Computed values

* C [Fd-3m], S on C's site next to Si on C's site, charge -1, spin 1/2, about Cs symmetry, nucleus: C with 3 C at 1.45 to 1.53 Å and 1 S at 1.72 Å, 2.98 Å from the atom with the most spin, mean of 2 alike: HSE06 hybrid DFT ¹³C isotropic hyperfine parameter a_iso 2.74 MHz, anisotropic ¹³C HFC A_aniso (A∥ = A_iso + 2A_aniso) 1.94 MHz, local spin population from Voronoi analysis 0.020 electrons, local s-channel spin population (PAW-sphere projection) 0.001 electrons, atomic p spin population ρp (PAW sphere) 0.007 electrons
* 4H-SiC [P63mc], vanadium (V, which isn't a vacancy) on Si's site next to a vacancy of C, 4H polytype, charge -2, spin 1/2, on the hexagonal site of C and the quasi-cubic site of Si, about Cs symmetry, nucleus: C with 3 Si at 1.84 to 1.85 Å and 1 V at 2.12 Å, 2.12 Å from the atom with the most spin, mean of 2 alike: HSE06 hybrid DFT ¹³C isotropic hyperfine parameter a_iso -12.2 MHz, anisotropic ¹³C HFC A_aniso (A∥ = A_iso + 2A_aniso) 1.14 MHz, local spin population from Voronoi analysis 0.002 electrons, local s-channel spin population (PAW-sphere projection) -0.002 electrons, atomic p spin population ρp (PAW sphere) -0.007 electrons